Computed values

## orthorhombic Ta$_2$Ni$_2$BP [#31], no spin
GGA-PBE results
formation enthalpy: -0.7 eV atom⁻¹

## Ce3B2N4 [Immm]
GGA-PBE results
formation enthalpy: -1.4 eV atom⁻¹

## V2MoO8 [P1]
r²SCAN+rVV10 results
formation enthalpy: -2.3 eV atom⁻¹

## trigonal magnesium arsenide
r²SCAN results
formation enthalpy: -0.8 eV atom⁻¹
expt.: Mg3As2 (phase not stated): formation enthalpy -88.8 kcal/mol (298 K)

## orthorhombic Cs$_2$KAg$_2$Cl$_5$ [#71]
r²SCAN results
formation enthalpy: -1.6 eV atom⁻¹

## pyrite-type iron ditelluride
GGA-PBE results
formation enthalpy: -0.1 eV atom⁻¹
expt.: FeTe2 (Pnnm): formation enthalpy -17.2 kcal/mol (298 K)

## Ti2NiCu [P21/m]
GGA-PBE results
formation enthalpy: -0.2 eV atom⁻¹

## tetragonal strontium iron niobate [#127]
r²SCAN+U results
formation enthalpy: -2.9 eV atom⁻¹

## hexagonal MnTcI$_6$ [#189]
r²SCAN+U+rVV10 results
formation enthalpy: -0.4 eV atom⁻¹

## rhombohedral Y$_2$Fe$_9$Si$_8$ [#166]
r²SCAN results
formation enthalpy: -0.4 eV atom⁻¹

## marcasite-type ruthenium diarsenide
GGA-PBE results
formation enthalpy: -0.4 eV atom⁻¹

## trigonal Ir$_2$Al$_2$Si [#164]
r²SCAN results
formation enthalpy: -0.8 eV atom⁻¹

## cubic Cs$_2$MgPdBr$_6$ [#225]
r²SCAN results
formation enthalpy: -1.4 eV atom⁻¹

## Th3Zn2Sn4 [I-42d]
r²SCAN results
formation enthalpy: -0.5 eV atom⁻¹

## tetragonal LiCoAlH$_5$ [#129]
r²SCAN results
formation enthalpy: -0.2 eV atom⁻¹

## orthorhombic LaMgZn$_2$ [#63]
r²SCAN results
formation enthalpy: -0.3 eV atom⁻¹

## spinel LiTi2O4 [Fd-3m]
GGA-PBEsol results
formation enthalpy: -2.9 eV atom⁻¹

## orthorhombic Zn$_3$CoO$_4$ [#31]
r²SCAN results
formation enthalpy: -1.5 eV atom⁻¹

## orthorhombic TlThF$_5$ [#63]
r²SCAN results
formation enthalpy: -3.7 eV atom⁻¹

## tetragonal SrZnPH [#129]
GGA-PBE results
formation enthalpy: -0.7 eV atom⁻¹

## cubic Sr$_2$ZrSiO$_6$ [#225]
r²SCAN results
formation enthalpy: -3.4 eV atom⁻¹

## LaMnSnO [P4/nmm]
r²SCAN results
formation enthalpy: -1.7 eV atom⁻¹

## monoclinic lithium zirconium chloride [#12], no spin
r²SCAN results
formation enthalpy: -2.1 eV atom⁻¹

## hexagonal NbPtBe [#189]
r²SCAN results
formation enthalpy: -0.6 eV atom⁻¹

## tetragonal Cs$_2$KZrOF$_5$ [#107]
r²SCAN results
formation enthalpy: -3.4 eV atom⁻¹

## K2Li3AsTe [R-3m]
r²SCAN results
formation enthalpy: -0.6 eV atom⁻¹

## tetragonal Na$_4$CO$_4$ [#121]
GGA-PBE results
formation enthalpy: -1.4 eV atom⁻¹

## rhombohedral Cu$_2$ReCl$_6$ [#148]
r²SCAN+rVV10 results
formation enthalpy: -0.8 eV atom⁻¹

## monoclinic Lu$_3$CN [#12]
HSE results
formation enthalpy: -1.0 eV atom⁻¹

## tetragonal Cs$_2$TcBr$_4$Cl [#123]
r²SCAN+rVV10 results
formation enthalpy: -1.4 eV atom⁻¹

## Cs2ZrF6 [R-3m]
r²SCAN results
formation enthalpy: -3.7 eV atom⁻¹

## trigonal TeSe$_2$ [#164]
r²SCAN+rVV10 results
formation enthalpy: 0.0 eV atom⁻¹